Calculations on Cu6InSn [P4/mmm] (1 + 1 superlattice) with r2SCAN meta-GGA yield a volume of 13.9 A^3/atom. Calculations on Rb2ZrI6 [Fm-3m] with DFT (PBEsol) yield a volume of 41.6 A^3/atom.